First-principles data

Compound; Case; Functional; Remark; Vibrational frequency in the harmonic approximation [1/cm]
α-cristobalite SiO2(101) with 4.9 single silanols per nm²; "band of the bend of OH bonded to Si (mixed with the Si-O stretch of OH bonded to Si; motion of the slab's own bonds; the lower in wavenumber of 2 such; one mode per cell) at the reacting site before the step O-MoCl4* + BEt3 → O-MoEtCl3* + BEt2Cl (earlier: MoCl5 binds at O-H and loses Cl as HCl), 1.6 nm² cell"; r2SCAN+rVV10; such values missed their lab check in r2SCAN+rVV10; 896